Simulation summary

formula & system & theory & remark & result \\
\hline
hexagonal 2H-MoTe$_{2}$ (P63/mmc) with Te sites 1% occupied by F (2.6×10²⁰ dopants/cm³) & bulk layered crystal, periodic array of neutral dopants, at the undoped r2SCAN+rVV10 lattice, site symmetry m, no spin-orbit coupling & r²SCAN on r²SCAN+rVV10 geometries & not checked against measurements; another form is close in energy, and other methods may prefer it & doping-induced valence band edge shift (aligned at the host cores) 0.002 eV; unfolded weight at the valence band edge E$_{v}$ 98 %; VBM weight on F 0.1 %; exchange splitting of the valence band maximum (minority minus majority spin) 0.008 eV; doping-induced conduction band edge shift (aligned at the host cores) 0.007 eV; retained spectral weight at the conduction band minimum (CBM) 96 % \\
In-site-doped InSb (F-43m) with 2.3×10²⁰ Si atoms per cm³ (1.56% of that sublattice) & periodic array of neutral dopants, at the undoped r2SCAN+rVV10 lattice, no spin-orbit coupling & DFT (r2SCAN) & not checked against measurements & doping-induced valence band edge shift (aligned at the host cores) -0.022 eV; unfolded weight at the valence band edge E$_{v}$ 98 %; VBM weight on Si 0.1 %; doping-induced conduction band edge shift (aligned at the host cores) -0.093 eV; retained spectral weight at the conduction band minimum (CBM) 92 %; CBM weight on Si 1.9 % \\
InGaZnO4 (R3m) with Y on 6.25% of the In sites (7.7×10²⁰ cm⁻³) & crystal with Ga and Zn in separate layers, periodic array of neutral dopants, at the undoped r2SCAN lattice, no spin-orbit coupling & DFT (r2SCAN) & not checked against measurements & doping-induced valence band edge shift (aligned at the host cores) -0.002 eV; unfolded weight at the valence band edge E$_{v}$ 99 %; VBM weight on Y 0.1 %; doping-induced conduction band edge shift (aligned at the host cores) 0.078 eV; retained spectral weight at the conduction band minimum (CBM) 97 %; CBM weight on Y 0.5 % \\
MgZnO2 (Pmc21) with Ga on 3.12% of the Mg sites (6.6×10²⁰ cm⁻³) & ordered alloy, periodic array of neutral dopants, at the undoped r2SCAN lattice, no spin-orbit coupling & LAK on r²SCAN geometries & not checked against measurements & doping-induced valence band edge shift (aligned at the host cores) -0.015 eV; unfolded weight at the valence band edge E$_{v}$ 96 %; VBM weight on Ga 0.0 %; doping-induced conduction band edge shift (aligned at the host cores) -0.091 eV; retained spectral weight at the conduction band minimum (CBM) 98 %; CBM weight on Ga 2.4 % \\